Calculated properties

Calculations on BaLa2Se3 in P-3m1 (+2.4% shear strain between [11-20] and [0001]) with HSE06 (remark: without LO-TO splitting) yield a highest Γ-point phonon frequency of 192 cm⁻¹.